DFT results

Task: estimate the DFT-r2SCAN result for Sc3Ir2Hg3 (#189) (with the lattice vectors of Sc3Ir2Ag3).
Answer: elastic modulus C33 173.2 GPa, elastic modulus C44 55.68 GPa, ν_VRH 0.343, longitudinal wave velocity of the polycrystalline aggregate 4.091 km/s, polycrystalline transverse sound velocity 2.002 km/s and Debye temperature from elastic constants 253.8 K

Task: estimate the optB88-vdW result for RbAuF6 (#166).
Answer: ΔHf -1.63 eV atom⁻¹

Task: estimate the DFT-PBEsol result for Cu2SiSe2S (#36).
Answer: CBM effective mass 0.13 m_e

Q: What does N12 give for Pt2S3 (R-3m) (at 4.5 GPa)?
A: The D(E) averaged from about 0.2 eV below to about 0.2 eV above EF is 0.238 states/eV per atom.

Q: What does TASK give for orthorhombic BeSiN2 (Pna21) (+1.5% biaxial strain in the (001) plane)?
A: The calculated Eg^dir is 6.799 eV.

Q: What does DFT-PBEsol give for Be2BO3H (R-3c) (+3% biaxial strain in the (0001) plane)?
A: The harmonic mean of the directional hole effective masses is 1.493 m_e and the direction-averaged in-plane stress σip (positive for tension) is 11.19 GPa.

Q: What does DFT-HSE06 give for MgCeNi2P2 (#164)?
A: The cell volume per atom is 15.2 Å^3/atom.

Task: estimate the DFT (LDA) result for W3VS7Te (#156) (spin-restricted).
Answer: D(E) averaged from about 0.4 eV below to about 0.4 eV above EF 0.259 states/eV per atom

Task: estimate the DFT-HSE06 result for ZrMn6GaPb5 (#187) (remark: not the ground state; doubtful).
Answer: cell volume per atom 21.4 Å^3/atom

Task: estimate the MS0 result for Tl2PdF3Br (Amm2).
Answer: cell volume per atom 22.7 Å^3/atom

Q: What does EAM (force field) give for Co2Cu2Ni (P1)?
A: The cell volume per atom is 11.3 Å^3/atom.

Q: What does LAK give for TaTi3C2Ge2 (#25) (+1.6% [001] uniaxial strain)?
A: The strain energy is 2.306 meV atom⁻¹ and the uniaxial stress σ (positive in tension) is 3.635 GPa.

Task: estimate the DFT-PBEsol result for V6Al2C (#71).
Answer: cell volume per atom 12.8 Å^3/atom

Q: What does rev-vdW-DF2 give for CaSbS2F (P4/nmm)?
A: The ΔHf is -1.89 eV atom⁻¹.

Q: What does DFT-r2SCAN give for CoReAs2 (#194)?
A: The mass density is 11.15 g/cm^3, the mean nearest-neighbour (NN) spacing is 2.413 Å, the lattice parameter a is 3.488 Å, the c lattice constant is 11.16 Å and the avg. NN distance at the Re site (8 neighbors) is 2.597 Å.

Q: What does r2SCAN+SOC give for LiCuAg3Zn4 (#44) (biaxially strained by +1% in the (010) plane)?
A: The D(E) averaged from about 0.2 eV below to about 0.2 eV above EF is 0.257 states/eV per atom.